We ran revTPSS on a sheet of PbSnO2 in Pmma (1 layer) and found that its calculated direct gap E_g,dir is 2.851 eV. When F substituting for O (site 2 of 6) in MgCdZn6O8 in Cm (1 in 16) is calculated with SevenNet-0 (machine-learned potential), the substitution energy E_sub is -0.2 eV. We ran PBEsol on a phosphorus atom occupying a sulfur lattice site in RbYOS in #25 (1/8 substitution) and found that its net μ_spin per cell is 0.999 Bohr magnetons and its maximum atom-resolved spin moment is 0.296 Bohr magnetons. When a neutral indium vacancy (site 1 of 2) in In2Al5P7 in #8 (supercell size: 42 atoms, reference: pure elements) is calculated with SevenNet-0 (machine-learned potential), the E_form is 2.3 eV.